Computed values

amorphous HfO₂ with 6.7×10¹⁴ OH/cm², reaction SiMe3(NEt2) → SiMe3* + NEt2* (with one of the surface's OH pulled off it and onto the Si, so that the unit has no bond to the surface; SiMe3(NEt2) = (diethylamino)trimethylsilane), 1.19 nm² surface unit cell; r2SCAN+rVV10 (remark: one patch of a glass that a learned potential made); atoms-in-molecules (AIM) charge of the reacting Hf atom at the transition state: 2.73 e; atoms-in-molecules (AIM) charge of the reacting O atom at the transition state: -1.43 e; atoms-in-molecules (AIM) charge of the reacting Si atom at the transition state: 2.96 e; atoms-in-molecules (AIM) charge of the reacting N atom at the transition state: -1.23 e
Ru(101̄0) (clean surface), bis(ethylcyclopentadienyl)ruthenium adsorbed on a full inhibitor layer of aniline (bound by aniline → C6H6N* + ½ H2; 3.3 per nm²), lateral cell area 0.92 nm², under 10 Pa of gas; transition-state theory on optB88-vdW//r2SCAN+rVV10 (remark: not checked against measurements; crowded by its periodic images; its electronic state is in doubt; r2SCAN+rVV10's magnetism here may be an artefact; with estimated vibrations); log10 of the equilibrium fractional coverage by the intact molecule at 250 °C, ignoring reactions: -2.9
hydroxylated hexagonal La2O3(0001), with 10.0 OH per nm², reaction Ru(tmm)(CO)3 → RuC7H6O3* (in which the surface's O-H bond parts; Ru(tmm)(CO)3 = tricarbonyl(trimethylenemethane)ruthenium) at a full inhibitor layer of aniline (bound by aniline + OH* → C6H6N* + H2O; 3.3 per nm²), 1.20 nm² cell; rev-vdW-DF2//r2SCAN+rVV10 (remark: not checked against measurements; the inhibitors move aside, over an unknown barrier; the slab has a lower form; the surface has many forms, and lower ones may exist); ETS − E(separated reactants): 1.27 eV; ETS − EIS, with the adsorbed state as initial state (IS): 1.90 eV; ΔETS = ETS(with inhibitor) − ETS(without inhibitor), best site on each surface: 1.28 eV
bare cubic TaN(100), distorted versus amorphous SiO2 with 4.1 OH per nm², initial uptake of (cyclopentadienyl)trimethoxohafnium with no inhibitor, under 10 Pa of precursor; transition-state theory on r2SCAN+rVV10 (no better than guessing on published processes) (remark: this method missed its lab check on sticking probabilities; first steps on ideal surfaces, not a film's selectivity; one patch of a glass that a learned potential made; the slab has a lower form; this approach missed its lab check on selectivity; uptake on TaN(100) may be too high); log10(rate on TaN(100) / rate on SiO₂) at 150 °C: 0.0; log10(rate on TaN(100) / rate on SiO₂) at 250 °C: 0.0; log10(rate on TaN(100) / rate on SiO₂) at 350 °C: 0.6
a-Si₃N₄ surface bearing 4.3 NH₂ groups and 4.3 NH groups per nm², reaction Ru(tmm)(CO)3 → Ru(tmm)(CO)2* + CO (Ru(tmm)(CO)3 = tricarbonyl(trimethylenemethane)ruthenium) at a full inhibitor layer of pinacolborane (bound by HBpin + H* → BC6H12O2* + H2; 1.7 per nm²), 1.16 nm² surface unit cell; HSE06-D3(BJ)//r2SCAN+rVV10 (remark: not checked against measurements; from a constrained structure, not a true saddle; its edge-sharing tetrahedra may be unusually reactive; one patch of a glass that a learned potential made; the constraint may raise the top; the slab has a lower form); ETS − E(separated reactants): 2.32 eV; ETS − EIS, with the adsorbed state as initial state (IS): 2.89 eV; ΔETS = ETS(with inhibitor) − ETS(without inhibitor), best site on each surface: 1.48 eV
clean (100) surface of TiN, reaction SiMe2(C2H4CF3)(NMe2) → C7H15F3NSi* + H* (by C-H scission, with the H going to the surface's N; SiMe2(C2H4CF3)(NMe2) = (dimethylamino)dimethyl(3,3,3-trifluoropropyl)silane), 1.16 nm² surface unit cell; rev-vdW-DF2//r2SCAN+rVV10 (remark: r2SCAN+rVV10 missed its lab check on barriers; crowded by its periodic images); ETS − EIS, with the adsorbed state as initial state (IS): 1.10 eV; ETS − E(separated reactants): 0.00 eV
W(110) (clean surface), reaction [C4H9S]* + Mo(PhEt)2 → [C4H9S]Mo(PhEt)* + PhEt (Mo(PhEt)2 = bis(ethylbenzene)molybdenum) at a full inhibitor layer of butanethiol (bound by BuSH → C4H9S* + ½ H2; 6.1 per nm²), 1.48 nm² surface unit cell; r2SCAN+rVV10 (remark: not checked against measurements; from a constrained structure, not a true saddle; its electronic state is in doubt); ETS − EIS, with the adsorbed state as initial state (IS): 9.75 eV
Cu(111) (clean surface), tricarbonyl(1,3-cyclohexadiene)ruthenium adsorbed on a full inhibitor layer of pyridine (bound by pyridine → C5H4N* + ½ H2; 4.7 per nm²), less one molecule per cell,, lateral cell area 1.48 nm², under 10 Pa of gas; transition-state theory on optB88-vdW//r2SCAN+rVV10 (remark: not checked against measurements; with estimated vibrations); log10 of the equilibrium fractional coverage by the intact molecule at 250 °C, ignoring reactions: -6.8
clean (110) surface of NiAl, tricarbonyl(2,3-dimethylbutadiene)ruthenium adsorbed, lateral cell area 0.92 nm², under 10 Pa of gas; transition-state theory on optB88-vdW//r2SCAN+rVV10 (remark: not checked against measurements; the adsorbed molecule has a nearly broken bond); log10 of the equilibrium fractional coverage by the intact molecule at 250 °C, ignoring reactions: -5.0
amorphous Al₂O₃ with 7.2×10¹⁴ OH/cm², MoCl5 adsorbed on a full inhibitor layer of octylphosphonic acid (bound by OctPO3H2 → OctPO3H2*; 4.5 per nm²), less one molecule per cell,, 1.11 nm² surface unit cell; rev-vdW-DF2//r2SCAN+rVV10 (remark: not checked against measurements; one patch of a glass that a learned potential made; the reference layer relaxed to a lower form; the slab has a lower form); E_ads of the molecule (negative = bound): -0.91 eV
Mo(110) (clean surface), reaction C8H17S* + H2 → OctSH + H* at a full inhibitor layer of 1-octanethiol (bound by OctSH → C8H17S* + ½ H2; 5.9 per nm²), 1.54 nm² surface unit cell; r2SCAN+rVV10; atoms-in-molecules (AIM) charge of the reacting S atom at the transition state: -0.47 e
bare TaN(100) (cubic, distorted), reaction BuSH → SH* + C4H9* (BuSH = butanethiol), 1.54 nm² surface unit cell; rev-vdW-DF2//r2SCAN+rVV10 (remark: not checked against measurements; a structure isn't fully relaxed; its electronic state is in doubt; the ideal slab's distortion is peculiar to this cell); reaction energy to the adsorbed products relative to the separated reactants (annealed surface): -2.60 eV
OH/H₂O-terminated GaN(0001), with OH on 3/4 and H₂O on 1/4 of the topmost Ga atoms, inhibitor layer of aniline (bound by aniline + OH* → C6H6N* + H2O), 1.05 nm² periodic slab, molecular surface concentration 1.0 nm⁻²; r2SCAN+rVV10 (remark: sensitive to the site; some protons have moved; the slab has a lower form; this layer may not form); vdW surface coverage fraction: 0.29; D_max of the openings in the layer: 6.8 Å; mean z_top of the molecules above the surface: 4.5 Å
amorphous TiO2 with 4.1 OH per nm², carrying the product of O-H* + Mo(cht)(CO)3 → O-Mo(CO)3(cht·H)*, H2 adsorbed, 1.46 nm² cell, gas at 10 Pa; transition-state theory on optB88-vdW//r2SCAN+rVV10 (remark: not checked against measurements; one patch of a glass that a learned potential made); log10 of the equilibrium fractional coverage by the intact molecule at 250 °C, ignoring reactions: -8.8
Co(0001), with a full layer of H in fcc hollows, reaction Mo(CO)6 → Mo(CO)5* + CO*, 0.84 nm² cell, gas at 10 Pa; transition-state theory on rev-vdW-DF2//r2SCAN+rVV10 (remark: this method missed its lab check on sticking probabilities; another reaction may be faster; the product can fall back, so it assumes a further step that takes 1 s); log₁₀ of the net reaction rate per surface site (s⁻¹) at 150 °C, side reactions ignored: -16.6; log₁₀ of the net reaction rate per surface site (s⁻¹) at 250 °C, side reactions ignored: -16.0; log₁₀ of the net reaction rate per surface site (s⁻¹) at 350 °C, side reactions ignored: -15.7; log₁₀ of the net reaction rate per surface site (s⁻¹) at 450 °C, side reactions ignored: -15.3
a-MoO₃ with 4.1 OH/nm² (Mo native oxide model), reaction O-H* + Hf(MeCp)2Me2 → O-Hf(MeCp)Me2* + MeCpH (Hf(MeCp)2Me2 = dimethylbis(methylcyclopentadienyl)hafnium), 1.46 nm² surface unit cell; HSE06-D3(BJ)//r2SCAN+rVV10 (remark: r2SCAN+rVV10 missed its lab check on barriers; from a constrained structure, not a true saddle; one patch of a glass that a learned potential made); ETS − EIS, with the adsorbed state as initial state (IS): 1.29 eV; ETS − E(separated reactants): 0.34 eV
O-MoOF₃*-bearing amorphous WO₃ surface (4.1 OH per nm², representing native WOx) formed by O-H* + MoOF₄ → O-MoOF₃* + HF, H2 adsorbed, 1.46 nm² surface unit cell; r2SCAN+rVV10 (remark: one patch of a glass that a learned potential made; the precursor's own reaction is doubtful); closest approach of the molecule's H to any surface O atom: 2.71 Å; net charge of the adsorbed molecule by Bader charge analysis: 0.01 e
amorphous SiO₂ with 4.1×10¹⁴ OH/cm², bis(N,N'-diisopropylacetamidinato)manganese adsorbed on a full inhibitor layer of (dimethylamino)trimethylsilane (bound by SiMe3(NMe2) + H* → SiC3H9* + C2H7N; 2.8 per nm²), less one molecule per cell,, lateral cell area 1.45 nm², under 10 Pa of gas; transition-state theory on HSE06-D3(BJ)//r2SCAN+rVV10 (remark: not checked against measurements; crowded by its periodic images; one patch of a glass that a learned potential made; the slab has a lower form; with estimated vibrations); log10 of the equilibrium fractional coverage by the intact molecule at 250 °C, ignoring reactions: -7.7
hydroxylated monoclinic ZrO₂(1̄11) with 4.5 bridging OH nm⁻², reaction O-H* + Mo(cht)(CO)3 → O-Mo(CO)3(cht·H)* (Mo(cht)(CO)3 = tricarbonyl(cycloheptatriene)molybdenum), 1.33 nm² surface unit cell; ωB97M-V//r2SCAN+rVV10 (remark: r2SCAN+rVV10 missed its lab check on barriers); ETS − E(separated reactants): 0.00 eV; maximum barrier from a local minimum on the reaction path: 0.99 eV
4H-SiC(0001), with one H on each top Si atom, tetrakis(tert-butoxo)hafnium adsorbed, 1.56 nm² cell; HSE06-D3(BJ)//r2SCAN+rVV10 (remark: not checked against measurements; on the hexagonally stacked one of this polytype's two terraces); E_ads of the molecule (negative = bound): -0.91 eV
amorphous Ta₂O₅ with 4.7×10¹⁴ OH/cm², reaction [C2H5O]* + MoCl5 → Cl* + [C2H5O]MoCl4 at a full inhibitor layer of ethanol (bound by EtOH + OH* → C2H5O* + H2O; 4.7 per nm²), less one molecule per cell,, lateral cell area 1.27 nm², under 10 Pa of gas; transition-state theory on HSE06-D3(BJ)//r2SCAN+rVV10 (remark: not checked against measurements; from a constrained structure, not a true saddle; one patch of a glass that a learned potential made; the slab has a lower form; the top may be a constrained point on the way into the layer; with estimated vibrations); Arrhenius activation energy of the reaction from the adsorbed state at 400 °C: 0.87 eV; log10 of the forward rate constant from the adsorbed state (s⁻¹) at 400 °C: 5.4
clean (100) surface of TiC, reaction Ru(tmm)(CO)3 → C7H5O3Ru* + H* (by C-H scission; Ru(tmm)(CO)3 = tricarbonyl(trimethylenemethane)ruthenium), 1.21 nm² surface unit cell; RPBE//r2SCAN+rVV10 (remark: r2SCAN+rVV10 missed its lab check on barriers; a lower, reacted state exists); ETS − EIS, with the adsorbed state as initial state (IS): 1.80 eV
wurtzite CoO(0001) with 5.7 bridging OH per nm² (a model of native cobalt oxide), ethanol adsorbed, 1.40 nm² surface unit cell; transition-state theory on r2SCAN+rVV10 (remark: not checked against measurements; includes a rearrangement of the surface); kB T² d ln k_des/dT for molecular desorption at 250 °C: 1.09 eV; log10 of the frequency factor for molecular desorption in s⁻¹ at 250 °C: 16.7; common logarithm of k_des in s⁻¹ for the molecularly adsorbed species leaving intact at 150 °C: 3.6; common logarithm of k_des in s⁻¹ for the molecularly adsorbed species leaving intact at 250 °C: 6.1; common logarithm of k_des in s⁻¹ for the molecularly adsorbed species leaving intact at 350 °C: 7.8; common logarithm of k_des in s⁻¹ for the molecularly adsorbed species leaving intact at 450 °C: 9.0
H-terminated Ge(100)-(2×1), one H per surface dimer atom, reaction Ge-H* + HfCl4 → Ge-Cl* + HfHCl3, lateral cell area 1.28 nm², under 10 Pa of gas; transition-state theory on r2SCAN+rVV10 (remark: not checked against measurements); Arrhenius activation energy for desorption of the gaseous product at 250 °C: 0.69 eV; log10 A (s⁻¹) for desorption of the gaseous product at 250 °C: 17.5; log10[k_des(product) (s⁻¹)] at 250 °C: 10.8
Si0.5Ge0.5(100)-(2×1), with one H on each dimer atom, reaction Ge-H* + RuCp2 → Ge-Ru(C5H5)* + CpH (RuCp2 = bis(cyclopentadienyl)ruthenium), 1.22 nm² cell; optB88-vdW//r2SCAN+rVV10 (remark: not checked against measurements; one random arrangement of the alloy); reaction energy from the separated reactants to the adsorbed products: 0.80 eV; reaction energy including product desorption, relative to the separated reactants: 1.62 eV; desorption energy of the gaseous by-product: 0.83 eV
Pt(111) (clean surface), reaction HfCl4 → HfCl3* + Cl* at a full inhibitor layer of butylphosphonic acid (bound by BuPO3H2 → PC4H10O3* + ½ H2; 4.8 per nm²), lateral cell area 1.67 nm², under 10 Pa of gas; transition-state theory on rev-vdW-DF2//r2SCAN+rVV10 (remark: not checked against measurements; from a constrained structure, not a true saddle; the inhibitors move aside, over an unknown barrier; with estimated vibrations); log10 of the forward rate constant from the adsorbed state (s⁻¹) at 250 °C: -10.8